Calculations on HfSiSn2O8 (Immm) with SevenNet-0 (machine-learned potential) yield a speed of sound (shear waves, polycrystal) of 3.558 km/s and a Θ_D (elastic) of 525.0 K.

With PET-MAD-S 1.6 (machine-learned potential), we obtain for Ga2InCu3S3Se3 (P31m) a speed of sound (shear waves, polycrystal) of 2.129 km/s and a Θ_D (elastic) of 256.8 K.

Calculations on InAlSc4N6 (C2/m) with GGA-PBE yield a speed of sound (shear waves, polycrystal) of 5.060 km/s and a Θ_D (elastic) of 744.5 K.

Calculations on ordered AlSb0.5As0.5 (Pmc2_1) with PET-OMAD-S (machine-learned potential) yield a speed of sound (shear waves, polycrystal) of 2.745 km/s and a Θ_D (elastic) of 307.8 K.